DFT results

ordered Zr0.25Ti0.75O2 (#6) | DFT-LDA | mean distance from Ti to its 5 nearest neighbours: 1.885 Å
Pb3ZrTi2O9 (#6) | r2SCAN meta-GGA | mean distance from Ti to its 5 nearest neighbours: 1.950 Å